DFT results

| Crystal | Space group | Case | Method | E_surf [J/m2] |
|---|---|---|---|---|
| VAg24Sb7S32 | Cm | (100) surface | r2SCAN meta-GGA | 0.19 |
| Cd3TeS2 | Fdd2 | (010) surface | r2SCAN meta-GGA | 0.32 |
| Zr7CeSr8O24 | P-1 | (02-1) surface | r2SCAN meta-GGA | 1.20 |
| Au4LaGe2 | Cmmm | (151) surface | r2SCAN meta-GGA | 0.82 |